{"compound": "GeBi2SeTe3", "space_group": "#44", "method": "DFT (PBE)", "density [g/cm³]": 6.513, "mean distance to the nearest neighbour [Å]": 2.844, "lattice constant a [Å]": 6.066, "lattice constant b [Å]": 6.239, "lattice constant c [Å]": 12.83, "mean distance from the Bi site to its first shell of neighbours [Å]": 3.093}
{"compound": "ErPrCo6", "space_group": "R3m", "method": "DFT (PBE)", "lattice constant a [Å]": 4.983, "lattice constant c [Å]": 49.69}